Computed values

When Sn2CdBa2O7 in #139 (at 10 GPa) is calculated with WC, the theoretical min. direct gap is 2.404 eV.